First-principles data

compound; case; method; remark; closest approach of the projectile to any Cl atom [Å]; closest approach of the projectile to any Si atom [Å]; greatest recoil energy of any of the slab's Si atoms [eV]; greatest recoil energy of any of the slab's Cl atoms [eV]
Cl-passivated Si(111) (one Cl per top-layer Si); one impact of a neutral 50 eV Ar atom, θ = 0°, impact point 0.1 Å from the uppermost Si atom, impact parameter 0.10 Å to an Cl at +2.1 Å and 0.10 Å to an Si at 0 Å relative to the top, Ts = 0 K; r2SCAN molecular dynamics; one trajectory, not a mean; 1.34; 3.12; 37.87; 26.50